[LDA (VWN)] Ni31Si12 (P321): density of states within about 0.4 eV of the Fermi level = 0.681 states/eV per atom
[BLYP] Cr-Co-Zn compound CrCo2Zn2 (I4/mmm, tetragonal): density of states within about 0.4 eV of the Fermi level = 0.753 states/eV per atom
[DFT-r2SCAN] SrCuP (P-6m2), La substituting for Sr, 1 in 8: density of states within about 0.4 eV of the Fermi level = 0.271 states/eV per atom
[DFT (LDA)] Ca-Sc-Au-Al compound CaScAu4Al2 (R-3m, rhombohedral), neutral Au vacancy defect (10-fold site), 32 atoms/cell: density of states within about 0.4 eV of the Fermi level = 0.418 states/eV per atom
[r2SCAN+rVV10+SOC] La2Ni4AlP3 (lanthanum nickel aluminum phosphide) (P-4m2, tetragonal), Zn at the Al position, 1-in-4 replacement: density of states within about 0.4 eV of the Fermi level = 0.544 states/eV per atom
[r2SCAN+rVV10] Sc-Cu compound ScCu5 (F-43m, cubic): density of states within about 0.4 eV of the Fermi level = 0.498 states/eV per atom
[SG4] Ir4Cu3O12 (iridium copper oxide) (Im-3, cubic), Au at the Cu position, 1-in-6 replacement: density of states within about 0.4 eV of the Fermi level = 0.740 states/eV per atom
[DFT-PBEsol] L21 MnFe2Si, vanadium at the Fe position, 1-in-16 replacement (remark: doubtful): density of states within about 0.4 eV of the Fermi level = 0.796 states/eV per atom, spin polarisation near the Fermi level = 73.61 %, net spin moment of the cell = 21.04 μB, largest spin moment on one atom = 2.381 μB
[TM] Sr-Mg-In compound SrMg6In6 (C2/m, monoclinic): density of states within about 0.4 eV of the Fermi level = 0.394 states/eV per atom
[DFT-HSE06] Zr8Ir3Rh3Co2 (Cm): density of states within about 0.4 eV of the Fermi level = 0.454 states/eV per atom
[rMS-RPBEl] Mn3Fe3CoPt (Pmm2) (remark: doubtful): density of states within about 0.4 eV of the Fermi level = 0.910 states/eV per atom, spin polarisation near the Fermi level = 12.84 %, largest spin moment on one atom = 2.890 μB
[DFT-HSE06] Pt-Au-Zn compound PtAu2Zn (P4mm, tetragonal): density of states within about 0.4 eV of the Fermi level = 0.236 states/eV per atom, shear modulus (Hill average) = 38.86 GPa, Young's modulus (Hill average) = 107.7 GPa, elastic constant C11 = 228.5 GPa, elastic constant C12 = 105.7 GPa, elastic constant C13 = 143.7 GPa